When niobium at the yttrium position (NbY) in YAG (Y₃Al₅O₁₂) is calculated with DFT (r2SCAN), the Bader charge of the Nb atom in charge state +2 is 2.88 e, the Bader charge of the Nb atom in charge state +1 is 2.50 e, the Bader charge of the Nb atom in charge state 0 is 2.06 e and the Bader charge of the Nb atom in charge state -1 is 1.67 e.
We ran DFT (r2SCAN) on niobium at the aluminum position (NbAl) in cubic ordered In₀.₂₅Al₀.₇₅As (#215) (atomically ordered alloy) and found that its Bader charge of the Nb atom in charge state +2 is 1.50 e, its Bader charge of the Nb atom in charge state +1 is 1.39 e, its Bader charge of the Nb atom in charge state 0 is 1.24 e and its Bader charge of the Nb atom in charge state -1 is 1.08 e.